Calculated properties

PBEsol ΔSCF on r²SCAN+rVV10 geometries run on hydroxylated wurtzite ZnO(0001) with a bridging OH density of 5.6 × 10¹⁴ cm⁻², surface Zn atom (bonded to 3 O, and to N of the adsorbate; 1.3 Å below the adsorbate-free surface's top heavy atom) beside intact adsorbed trisilylamine, 0.92 nm⁻² coverage (remark: its lab check passed, but had no case like this; the slab has an unscreened polarization field; the slab's own field lowers the top's lines by roughly 0.2 eV against the substrate's; its calibration, in a metal, may not carry over; at best metastable, as a reacted form is lower; a bond of the surface opens) finished: EB(Zn 2p3/2) (adsorbate-free surface E_vac = 0, calibrated to one experimental line) = 1024.48 eV